DFT results

Calculations on alpha-nitrogen (N) (applied [001]–[110] shear of +0.75%) with r²SCAN+D3(BJ) yield an electron band mass of 1.76 m_0. Calculations on BiOF (#166) with r²SCAN+D4 yield an electron band mass of 0.53 m_0. Calculations on rhombohedral S (biaxially strained by +0.75% in the (0001) plane) with DFT (LDA) yield an electron band mass of 0.63 m_0. Calculations on CsIO3 (#160) ((0001) in-plane biaxial strain of -2.4%, no out-of-plane cell relaxation) with DFT (r2SCAN) (remark: doubtful: two programs disagree under PBEsol) yield an electron band mass of 0.56 m_0.